- cobalt antimonate (CoSb2O6) [P-31m, No. 162], neutral antisite Co on the Sb sublattice (Co_Sb), 27-atom host supercell, chemical potentials taken from the elemental phases: DFT-LDA (remark: not the ground state; doubtful: it includes the strain energy of another functional's geometry) E_f 2.4 eV
- VSe2H [R3m, No. 160], freestanding sheet, 5-layer-thick film: r²SCAN (remark: doubtful) ionization energy 5.5 eV